compound & system & method & remark & result \\
\hline
baddeleyite-type (P21/c) Hf$_{0.5}$Zr$_{0.5}$O$_2$ with 12.5% Nb substitution and 3.12% charge-compensating vacancies, both as a share of cation sites & stress-free, one quasi-random Zr14Hf13Nb4O64 cell & PBEsol & - & mean static dielectric constant at fixed strain 20.6; lowest principal low-frequency permittivity at constant strain, electronic plus ionic 17.0; intermediate principal value of the clamped static dielectric tensor 21.6; largest principal static relative permittivity ε^S 23.3 \\
P42/nmc-phase HfO$_2$ whose cation sites are 12.5% Nb and whose anion sites are 6.25% N & stress-free, one quasi-random Hf28Nb4O60N4 cell & PBEsol & the same calculation in r2SCAN+rVV10 missed its lab check; the tetragonal cell is distorted, and is tetragonal only on average & mean static dielectric constant at fixed strain 45.3; lowest principal low-frequency permittivity at constant strain, electronic plus ionic 19.9; intermediate principal value of the clamped static dielectric tensor 56.1; largest principal static relative permittivity ε^S 60.1 \\
charge-compensated Sm-doped tetragonal ZrO$_2$ (P42/nmc) with Sm on 12.5% of cation sites and vacancies on 3.12% of O sites & stress-free, one quasi-random Zr28Sm4O62 cell & r²SCAN+rVV10 & this method missed its lab check; the cell is held, and may deform if free & mean static dielectric constant at fixed strain 46.8; lowest principal low-frequency permittivity at constant strain, electronic plus ionic 29.2; intermediate principal value of the clamped static dielectric tensor 35.4; largest principal static relative permittivity ε^S 75.8 \\
vacancy-compensated Cr-doped ZrO$_2$ (monoclinic, P21/c) with 6.25% Cr on cation sites and 1.56% vacancies on O sites & stress-free, one quasi-random Zr30Cr2O63 cell & r²SCAN & - & mean static dielectric constant at fixed strain 19.7; lowest principal low-frequency permittivity at constant strain, electronic plus ionic 16.6; intermediate principal value of the clamped static dielectric tensor 20.3; largest principal static relative permittivity ε^S 22.2 \\
polar orthorhombic HfO$_2$ (space group 29) with a cation-site Ti fraction of 6.25% & (001) film at +2% biaxial strain, one quasi-random Hf30Ti2O64 cell & r²SCAN & not checked against measurements & mean static dielectric constant at fixed strain 26.9; out-of-plane static dielectric constant at fixed strain 27.9; orientationally averaged ε$_∞$ 4.79; long-axis (a) static dielectric constant, strain-clamped 21.2; ε$_{22}$(0), electronic plus ionic, at fixed strain 31.6; ε$_{cc}$(0) at fixed strain, c being the polar axis 27.9 \\
polar orthorhombic (Pca21) ZrO2 with Ce on 12.5% of the cation sites, with the dopants filling adjacent cation planes in turn, normal to the polar phase's b axis & stress-free, Zr28Ce4O64 cell & PBEsol & - & mean static dielectric constant at fixed strain 30.5; long-axis (a) static dielectric constant, strain-clamped 24.7; ε$_{22}$(0), electronic plus ionic, at fixed strain 31.4; ε$_{cc}$(0) at fixed strain, c being the polar axis 35.6 \\
P21/c-phase ZrO$_2$ with 6.25% of cation sites Y, 3.12% of cation sites Ti and 1.56% of O sites vacant to compensate charge & stress-free, one quasi-random Zr29Y2TiO63 cell & PBEsol & - & mean static dielectric constant at fixed strain 20.6; lowest principal low-frequency permittivity at constant strain, electronic plus ionic 17.6; intermediate principal value of the clamped static dielectric tensor 21.1; largest principal static relative permittivity ε^S 23.0 \\
orthorhombic Pca2₁ ZrO$_2$ with Ge on 12.5% of cation sites, the dopants ordered in consecutive neighbouring cation planes perpendicular to the polar phase's a axis & stress-free, Zr28Ge4O64 cell & r²SCAN & - & mean static dielectric constant at fixed strain 25.7; long-axis (a) static dielectric constant, strain-clamped 20.6; ε$_{22}$(0), electronic plus ionic, at fixed strain 26.9; ε$_{cc}$(0) at fixed strain, c being the polar axis 29.6 \\
tetragonal (P42/nmc) ZrO2 with Er on 6.25% of the cation sites and compensating vacancies on 1.56% of the O sites & clamped to the polar phase's (001) plane at +2% biaxial strain, in its own lowest orientation, one quasi-random Zr30Er2O63 cell & PBEsol & the same calculation in r2SCAN+rVV10 missed its lab check; the tetragonal cell is distorted, and is tetragonal only on average & mean static dielectric constant at fixed strain 33.4; static relative permittivity perpendicular to the film plane, strain held fixed, 4-fold axis lying in the plane 32.8; lowest principal low-frequency permittivity at constant strain, electronic plus ionic 19.4; intermediate principal value of the clamped static dielectric tensor 32.1; largest principal static relative permittivity ε^S 48.6 \\
monoclinic (P21/c) ZrO2 with Ge on 6.25% of the cation sites & clamped to the polar phase's (001) plane at -3% biaxial strain, in its own lowest orientation, one quasi-random Zr30Ge2O64 cell & r²SCAN+rVV10 & not checked against measurements & mean static dielectric constant at fixed strain 18.9; ε$_⊥$ at constant strain (long axis ∥ film normal, twofold axis in the film plane) 15.9; orientationally averaged ε$_∞$ 4.87; lowest principal low-frequency permittivity at constant strain, electronic plus ionic 15.7; intermediate principal value of the clamped static dielectric tensor 19.9; largest principal static relative permittivity ε^S 21.1 \\
monoclinic (P21/c) HfO2 with Zr on 25% of the cation sites, with the dopants filling adjacent cation planes in turn, normal to the polar phase's a axis & stress-free, Hf24Zr8O64 cell & r²SCAN+rVV10 & - & mean static dielectric constant at fixed strain 17.9; lowest principal low-frequency permittivity at constant strain, electronic plus ionic 14.6; intermediate principal value of the clamped static dielectric tensor 18.7; largest principal static relative permittivity ε^S 20.4 \\
Ti-doped monoclinic ZrO$_2$ (P21/c) with 12.5% of cation sites substituted & clamped to the polar phase's (111) plane at 0% biaxial strain, in its own lowest orientation, one quasi-random Zr28Ti4O64 cell & r²SCAN+rVV10 & not checked against measurements; the monoclinic phase is strongly distorted & mean static dielectric constant at fixed strain 30.6; strain-clamped static permittivity along the film normal, long axis at ~55° and twofold axis at ~55° to the normal, normal within its acute angle 27.9; orientationally averaged ε$_∞$ 5.05; lowest principal low-frequency permittivity at constant strain, electronic plus ionic 18.5; intermediate principal value of the clamped static dielectric tensor 31.1; largest principal static relative permittivity ε^S 42.1 \\